ScTlGeCl6 (P312); GGA-PBEsol; hole mass (harmonic mean over directions) 2.748 m_e; shear modulus (Hill average) 6.10 GPa; Young's modulus (Hill average) 16.50 GPa; elastic constant C11 36.44 GPa; elastic constant C12 24.72 GPa
HfSnO3 (R3m, rhombohedral); r²SCAN; hole mass (harmonic mean over directions) 0.895 m_e
AuScSe2 (R3m, rhombohedral); HLE17; hole mass (harmonic mean over directions) 0.425 m_e
ZnHg2MgTe4 (R3m, rhombohedral); r²SCAN; hole mass (harmonic mean over directions) 0.124 m_e
post-aragonite SrCO3 (Pmmn, orthorhombic); revTPSS; hole mass (harmonic mean over directions) 1.669 m_e
Rb2KTlCl4 (P2/m); HLE16 (remark: doubtful); hole mass (harmonic mean over directions) 3.290 m_e
SrBaSeSO8 (P3m1, trigonal); r2SCAN+D3(BJ)-ATM (remark: doubtful); hole mass (harmonic mean over directions) 2.789 m_e
Al2Ga3YN6 (P-4m2, tetragonal); r²SCAN (remark: doubtful); hole mass (harmonic mean over directions) 0.843 m_e